Calculations on an O atom (bonded to 1 Ga and 2 Zn; 2.75 Å from the defect) at interstitial H (charge -1; as H on metal; nearest metals Zn at 1.7 Å, Zn at 1.8 Å, Zn at 2.7 Å, Zn at 3.0 Å and Zn at 3.3 Å) in amorphous GaZnO_x (Ga/Zn = 1/2) with LAK on r2SCAN geometries (remark: such values missed their lab check; a learned potential made the glass; usually not the lowest form at this charge; includes a lasting rearrangement of the glass) yield a C_Q(¹⁷O) of 4.18 MHz.
With DFT (r2SCAN), we obtain for an O atom (bonded to 1 In and 3 Zn; 2.99 Å from the defect) at interstitial H (charge -1; as H on metal; nearest metals Zn at 1.6 Å, In at 1.9 Å, Ga at 3.4 Å, Zn at 3.5 Å and Zn at 3.5 Å) in amorphous oxide with a metal composition of In:Ga:Zn = 2:1:2 (remark: such values missed their lab check; a learned potential made the glass; usually not the lowest form at this charge; the sign means little, as η is near 1) a C_Q(¹⁷O) of 1.52 MHz and a quadrupolar asymmetry parameter ηQ of 0.97.
With DFT (r2SCAN), we obtain for an O atom (of a hydroxyl; neighbours Zn at 2.06 Å (which has 4 O), Zn at 2.15 Å (4 O), In at 2.25 Å (6 O); H at 0.973 Å; 0.97 Å from the defect) at interstitial H (charge +1; as a hydroxyl; nearest metals Zn at 2.4 Å, Zn at 2.5 Å, In at 2.6 Å, Ga at 2.6 Å and Ga at 2.8 Å) in amorphous oxide with a metal composition of In:Ga:Zn = 4:1:1 (remark: such values missed their lab check; a learned potential made the glass) a C_Q(¹⁷O) of -5.63 MHz and a quadrupolar asymmetry parameter ηQ of 0.10.
Calculations on an O atom (bonded to 3 Ga; 3.92 Å from the defect) at interstitial H (charge +1; as a hydroxyl; nearest metals Ga at 2.4 Å, Ga at 2.5 Å, Ga at 2.6 Å, Ga at 2.8 Å and Ga at 3.1 Å) in amorphous InGaO_x (In/Ga = 1/5) with DFT (r2SCAN) (remark: such values missed their lab check; a learned potential made the glass; includes a lasting rearrangement of the glass) yield a C_Q(¹⁷O) of 5.71 MHz and a quadrupolar asymmetry parameter ηQ of 0.10.
Calculations on an O atom (bonded to 1 Ga and 2 Zn; 2.94 Å from the defect) at an O vacancy holding one H (charge +1; as H on metal; the missing O was bonded to 1 Ga and 2 Zn; nearest metals Ga at 1.7 Å, Zn at 2.0 Å, Zn at 2.2 Å, Zn at 2.9 Å and Zn at 3.8 Å) in amorphous GaZnO_x (Ga/Zn = 1/1) with LAK on r2SCAN geometries (remark: such values missed their lab check; a learned potential made the glass) yield a C_Q(¹⁷O) of 4.56 MHz.
Calculations on an O atom (bonded to 3 In; 3.25 Å from the defect) at interstitial H (charge -1; as H on metal; nearest metals Ga at 1.8 Å, In at 2.1 Å, In at 2.3 Å, In at 3.0 Å and Ga at 3.3 Å) in amorphous InGaO_x (In/Ga = 1/1) with HSE06 on r2SCAN geometries (remark: such values missed their lab check; a learned potential made the glass; usually not the lowest form at this charge) yield a C_Q(¹⁷O) of 5.19 MHz.
With LAK on r2SCAN geometries, we obtain for an O atom (bonded to 2 In and 2 Ga; 2.94 Å from the defect) at an O vacancy holding one H (charge +1; as H on metal; the missing O was bonded to 2 In and 2 Ga; nearest metals Ga at 1.8 Å, In at 2.2 Å, Ga at 2.3 Å, In at 2.4 Å and Ga at 3.4 Å) in amorphous In-Ga oxide (In:Ga = 2:1) (remark: such values missed their lab check; a learned potential made the glass; the structure isn't a minimum in HSE06; the sign means little, as η is near 1) a C_Q(¹⁷O) of 2.32 MHz.
With LAK on r2SCAN geometries, we obtain for an O atom (bonded to 3 Ga and 1 Zn; 3.68 Å from the defect) at interstitial H (charge +1; as a hydroxyl; nearest metals Ga at 2.5 Å, Ga at 2.6 Å, Ga at 2.6 Å, Ga at 3.1 Å and Ga at 3.2 Å) in amorphous In-Ga-Zn oxide (In:Ga:Zn = 1:4:1) (remark: such values missed their lab check; a learned potential made the glass) a C_Q(¹⁷O) of 3.46 MHz.
With r2SCAN with semicore states, we obtain for an O atom (bonded to 3 In at 2.06 to 2.15 Å) in amorphous In-Ga oxide (In:Ga = 1:2) (defect-free, quenched sample 5) (remark: such values missed their lab check; a learned potential made the glass) a C_Q(¹⁷O) of 3.12 MHz.
With HSE06 on r2SCAN geometries, we obtain for an O atom (bonded to 1 In and 3 Zn; to 1 In and 4 Zn without the defect; 3.58 Å from the defect) at an O vacancy (charge +2; the missing O was bonded to 4 Zn; nearest metals Zn at 2.0 Å, Zn at 2.4 Å, Zn at 2.8 Å, Zn at 2.8 Å and Zn at 3.1 Å) in amorphous InZnO_x (In/Zn = 1/2) (remark: such values missed their lab check; a learned potential made the glass; includes a lasting rearrangement of the glass) a C_Q(¹⁷O) of 3.17 MHz.
With DFT (r2SCAN), we obtain for an O atom (bonded to 1 In, 1 Ga and 2 Zn; 3.76 Å from the defect) at an O vacancy holding one H (charge +1; as H on metal; the missing O was bonded to 1 In and 2 Zn; nearest metals Zn at 1.9 Å, In at 1.9 Å, Zn at 1.9 Å, Ga at 3.5 Å and Ga at 3.7 Å) in amorphous In-Ga-Zn oxide (In:Ga:Zn = 1:2:1) (remark: such values missed their lab check; a learned potential made the glass; includes a lasting rearrangement of the glass; the sign means little, as η is near 1) a C_Q(¹⁷O) of -1.11 MHz and a quadrupolar asymmetry parameter ηQ of 0.95.
Calculations on an O atom (bonded to 3 In and 1 Ga; 2.79 Å from the defect) at an O vacancy (charge 0; the missing O was bonded to 2 In and 1 Ga; nearest metals In at 1.4 Å, In at 2.3 Å, Ga at 2.4 Å, In at 3.1 Å and Zn at 3.2 Å) in a-InGaZnO4 cooled at a rate of 3 × 10¹² K/s with LAK on r2SCAN geometries (remark: such values missed their lab check; a learned potential made the glass) yield a C_Q(¹⁷O) of 3.89 MHz.
Calculations on an O atom (bonded to 3 Ga; 3.17 Å from the defect) at an O vacancy (charge +2; the missing O was bonded to 4 Ga; nearest metals Ga at 2.0 Å, Ga at 2.1 Å, Ga at 2.5 Å, Ga at 2.7 Å and Ga at 3.1 Å) in am-Ga2O3 with LAK on r2SCAN geometries (remark: such values missed their lab check; a learned potential made the glass) yield a C_Q(¹⁷O) of 4.91 MHz.
With HSE06 on r2SCAN geometries, we obtain for an O atom (bonded to 2 In and 2 Zn; 3.73 Å from the defect) at interstitial H (charge -1; as H on metal; nearest metals Zn at 1.6 Å, Zn at 2.4 Å, Zn at 2.4 Å, Zn at 2.7 Å and Zn at 3.2 Å) in amorphous InZnO_x (In/Zn = 1/3) (remark: such values missed their lab check; a learned potential made the glass; usually not the lowest form at this charge; includes a lasting rearrangement of the glass) a C_Q(¹⁷O) of -2.53 MHz.
With DFT (r2SCAN), we obtain for an O atom (bonded to 2 Ga and 1 Zn; 2.81 Å from the defect) at an O vacancy (charge +2; the missing O was bonded to 1 In, 1 Ga and 2 Zn; nearest metals Zn at 2.6 Å, In at 2.6 Å, Ga at 2.7 Å, Zn at 2.8 Å and Ga at 3.2 Å) in amorphous oxide with a metal composition of In:Ga:Zn = 1:1:4 (remark: such values missed their lab check; a learned potential made the glass) a C_Q(¹⁷O) of -4.99 MHz and a quadrupolar asymmetry parameter ηQ of 0.89.
Calculations on an O atom (bonded to 2 Ga; 3.34 Å from the defect) at interstitial H (charge +1; as a hydroxyl; nearest metals Ga at 2.5 Å, In at 2.7 Å, In at 2.9 Å, Zn at 3.1 Å and Ga at 3.1 Å) in amorphous oxide with a metal composition of In:Ga:Zn = 2:3:1 with HSE06 on r2SCAN geometries (remark: such values missed their lab check; a learned potential made the glass) yield a C_Q(¹⁷O) of -5.60 MHz.